With PBEsol on HSE06 geometries, we obtain for a Ni_Si center in 3C-silicon carbide (3C polytype, charge 0, spin 1, about Cs symmetry, nucleus: Si with 4 C at 1.88 to 1.90 Å, 3.1 Å from the atom with the most spin, mean of 2 alike) (remark: the isotropic part lacks core polarization) a ²⁹Si isotropic hyperfine coupling constant of -4.74 MHz and an axial spin-dipolar term b of the ²⁹Si A-tensor (A∥ = a_iso + 2b) of -0.65 MHz.

Calculations on interstitial Ag in β-Si3N4 (P63/m) (charge -2, spin 1/2, about Cs symmetry, nucleus: Si with 4 N at 1.80 to 1.92 Å and 1 Si at 2.37 Å, with the most spin, mean of 2 alike) with DFT-HSE06 (remark: this charge is never the stable one; the isotropic part lacks core polarization) yield a ²⁹Si isotropic hyperfine coupling constant of -148 MHz and an axial spin-dipolar term b of the ²⁹Si A-tensor (A∥ = a_iso + 2b) of -22.5 MHz.

With PBEsol on HSE06 geometries, we obtain for Bi on Si's site next to Se on Si's site in diamond cubic Si (Fd-3m) (charge 0, spin 1/2, about C3v symmetry, nucleus: Si with 3 Si at 2.33 to 2.34 Å and 1 Se at 2.44 Å, with the most spin, mean of 3 alike) (remark: probably depends on the cell's size; the isotropic part lacks core polarization) a ²⁹Si isotropic hyperfine coupling constant of -12.0 MHz and an axial spin-dipolar term b of the ²⁹Si A-tensor (A∥ = a_iso + 2b) of -8.95 MHz.